DFT results

MS-PBEl predicts that a neutral S vacancy in Ti4InN2S (P-6m2) (32-atom cell) has a DOS within ~0.4 eV of EF of 0.548 states/eV per atom.